Calculated properties

We ran r²SCAN on CuAu<sub>3</sub> (Pm-3m, cubic) and found that its computed E<sub>g</sub> is 0.00 eV. In the lab, CuAu3 (Pm-3m) shows a band gap of 0 eV (ordered L1_2, metallic, no gap).

We ran DD-RSH-CAM with spin-orbit coupling on WTeO6 (P21/c) and found that its computed E<sub>g</sub> is 4.25 eV.

We ran DD-RSH-CAM on KScHBP2O9 (P-1) and found that its computed E<sub>g</sub> is 10.29 eV.

We ran HSE06 on Ba<sub>8</sub>AgTa<sub>7</sub>O<sub>16</sub>N<sub>8</sub> (P4mm, tetragonal) and found that its computed E<sub>g</sub> is 0.00 eV.

When Zr<sub>3</sub>O<sub>3</sub>N<sub>2</sub> (Cmcm, orthorhombic) is calculated with evGW0, the computed E<sub>g</sub> is 4.56 eV.

When Y<sub>7</sub>Al<sub>24</sub>VO<sub>48</sub> (P1, triclinic) is calculated with HSE06, the computed E<sub>g</sub> is 3.45 eV.

We ran HSE06 with spin-orbit coupling on PbPtTe (P2<sub>1</sub>3, cubic) and found that its computed E<sub>g</sub> is 0.00 eV.

When rhombohedral gadolinium oxyfluoride is calculated with HSE06, the computed E<sub>g</sub> is 6.38 eV.